## Zr3Tc2In [P4/mmm]
r²SCAN+rVV10 results
volume: 19 Å³/atom

## YZr3N (111) surface [Pm-3m]
DFT (r2SCAN) results
vacuum work function: 3.9 eV

## scheelite-type sodium cerium molybdate [I-4]
DFT (r2SCAN) results
rigidity modulus: 33 GPa
Young modulus: 87 GPa

## Bi2OS2 [P4/nmm]
r²SCAN+D4 results
formation energy per atom: -0.8 eV per atom